With r²SCAN, we obtain for an O atom (bonded to 2 Ga and 1 Zn; 3.43 Å from the defect) at an O vacancy holding two H (charge +2; as one H on metal and a hydroxyl; the missing O was bonded to 4 Zn; nearest metals Zn at 1.8 Å, Zn at 1.9 Å, Zn at 2.1 Å, Zn at 2.4 Å and Zn at 3.4 Å) in gallium zinc oxide (amorphous, 1 Ga per 2 Zn) (remark: such values missed their lab check; a learned potential made the glass) a nuclear quadrupole coupling constant C_Q of ¹⁷O of 4.64 MHz and an electric-field-gradient (EFG) asymmetry η of 0.88.

With r²SCAN with semicore states, we obtain for an O atom (bonded to 2 In and 1 Ga at 1.82 to 2.12 Å) in amorphous In-Ga oxide (In:Ga = 3:1) (defect-free, quenched sample 6) (remark: such values missed their lab check; a learned potential made the glass) a nuclear quadrupole coupling constant C_Q of ¹⁷O of 2.77 MHz.

With LAK on r²SCAN geometries, we obtain for an O atom (bonded to 1 Ga and 2 Zn; 2.98 Å from the defect) at an O vacancy (charge 0; the missing O was bonded to 1 Ga and 3 Zn; nearest metals Zn at 1.4 Å, Ga at 1.6 Å, Zn at 2.4 Å, Zn at 2.6 Å and Zn at 3.3 Å) in a-InGaZnO (In:Ga:Zn = 1:3:6) (remark: such values missed their lab check; a learned potential made the glass; includes a lasting rearrangement of the glass) a nuclear quadrupole coupling constant C_Q of ¹⁷O of 4.60 MHz.

With LAK on r²SCAN geometries, we obtain for an O atom (bonded to 3 Ga; 3.23 Å from the defect) at an O vacancy with two H 4.0 and 5.8 Å away (charge +2; as one H on metal and a hydroxyl; the missing O was bonded to 3 Ga; the metals nearest to the vacant site are Ga at 2.1 Å, Ga at 2.2 Å, Ga at 2.6 Å, Ga at 2.8 Å and Ga at 3.0 Å) in indium gallium oxide (amorphous, 1 In per 5 Ga) (remark: such values missed their lab check; a learned potential made the glass; includes a lasting rearrangement of the glass) a nuclear quadrupole coupling constant C_Q of ¹⁷O of 4.40 MHz.

With r²SCAN, we obtain for an O atom (bonded to 4 Zn; 3.21 Å from the defect) at interstitial H (charge +1; as a hydroxyl; nearest metals Zn at 2.3 Å, Zn at 2.5 Å, Zn at 2.5 Å, In at 2.6 Å and Zn at 2.7 Å) in indium zinc oxide (amorphous, 1 In per 2 Zn) (remark: such values missed their lab check; a learned potential made the glass) a nuclear quadrupole coupling constant C_Q of ¹⁷O of 2.16 MHz and an electric-field-gradient (EFG) asymmetry η of 0.63.

With LAK on r²SCAN geometries, we obtain for an O atom (bonded to 2 In and 1 Ga; 2.32 Å from the defect) at interstitial H (charge +1; as a hydroxyl; nearest metals In at 2.3 Å, In at 2.5 Å, In at 2.6 Å, Zn at 2.7 Å and In at 2.8 Å) in a-InGaZnO (In:Ga:Zn = 3:2:1) (remark: such values missed their lab check; a learned potential made the glass) a nuclear quadrupole coupling constant C_Q of ¹⁷O of 5.18 MHz.

Calculations on an O atom (bonded to 2 In, 1 Ga and 1 Zn; 3.50 Å from the defect) at an O vacancy with one H 2.7 Å away (charge -1; as H on metal; the missing O was bonded to 1 In, 1 Ga and 1 Zn; the metals nearest to the vacant site are Zn at 1.8 Å, In at 1.8 Å, In at 2.8 Å, In at 2.9 Å and Ga at 3.1 Å) in a-InGaZnO (In:Ga:Zn = 4:2:3) with r²SCAN (remark: such values missed their lab check; a learned potential made the glass; metals trap two of the electrons, and in HSE06 such forms are almost never as stable as charge +1) yield a nuclear quadrupole coupling constant C_Q of ¹⁷O of 3.22 MHz and an electric-field-gradient (EFG) asymmetry η of 0.61.

Calculations on an O atom (bonded to 2 In and 2 Ga; to 1 In and 2 Ga without the defect; 2.99 Å from the defect) at interstitial H (charge -1; as a hydroxyl; nearest metals Ga at 2.4 Å, Ga at 2.7 Å, In at 2.8 Å, In at 3.0 Å and Ga at 3.1 Å) in a-InGaZnO (In:Ga:Zn = 1:4:1) with HSE06 on r²SCAN geometries (remark: such values missed their lab check; a learned potential made the glass; metals trap two of the electrons, and in HSE06 such forms are almost never as stable as charge +1) yield a nuclear quadrupole coupling constant C_Q of ¹⁷O of 2.30 MHz.

With HSE06 on r²SCAN geometries, we obtain for an O atom (bonded to 1 In and 3 Zn; to 1 In and 2 Zn without the defect; 3.57 Å from the defect) at an O vacancy (charge 0; the missing O was bonded to 2 In and 2 Zn; nearest metals Zn at 1.7 Å, In at 1.9 Å, In at 2.3 Å, Zn at 2.3 Å and Zn at 2.9 Å) in amorphous In-Zn oxide (In:Zn = 1:5) (remark: such values missed their lab check; a learned potential made the glass; it may ionize in a larger cell) a nuclear quadrupole coupling constant C_Q of ¹⁷O of 3.35 MHz.

Calculations on an O atom (bonded to 2 In and 1 Ga; 3.44 Å from the defect) at interstitial H (charge -1; as a hydroxyl; nearest metals Ga at 2.3 Å, Ga at 2.5 Å, Ga at 2.6 Å, Zn at 2.6 Å and In at 2.6 Å) in amorphous In-Ga-Zn oxide (In:Ga:Zn = 2:1:2) with r²SCAN (remark: such values missed their lab check; a learned potential made the glass; metals trap two of the electrons, and in HSE06 such forms are almost never as stable as charge +1; includes a lasting rearrangement of the glass) yield a nuclear quadrupole coupling constant C_Q of ¹⁷O of 4.91 MHz and an electric-field-gradient (EFG) asymmetry η of 0.36.

With HSE06 on r²SCAN geometries, we obtain for an O atom (bonded to 1 In, 1 Ga and 1 Zn; to 1 In, 1 Ga and 2 Zn without the defect; 2.72 Å from the defect) at an O vacancy holding two H (charge 0; as two H on metals; the missing O was bonded to 4 Zn; nearest metals Zn at 1.9 Å, Zn at 1.9 Å, Zn at 1.9 Å, Zn at 2.2 Å and Ga at 3.5 Å) in a-InGaZnO (In:Ga:Zn = 5:1:6) (remark: such values missed their lab check; a learned potential made the glass) a nuclear quadrupole coupling constant C_Q of ¹⁷O of 4.87 MHz.

Calculations on an O atom (bonded to 4 In; 3.16 Å from the defect) at an O vacancy with one H 3.7 Å away (charge -1; as H on metal; the missing O was bonded to 1 In and 2 Zn; the metals nearest to the vacant site are Zn at 1.7 Å, In at 1.8 Å, Zn at 1.8 Å, Zn at 3.0 Å and In at 3.4 Å) in amorphous In-Zn oxide (In:Zn = 2:1) with HSE06 on r²SCAN geometries (remark: such values missed their lab check; a learned potential made the glass; it may ionize in a larger cell; metals trap two of the electrons, and in HSE06 such forms are almost never as stable as charge +1) yield a nuclear quadrupole coupling constant C_Q of ¹⁷O of 2.53 MHz.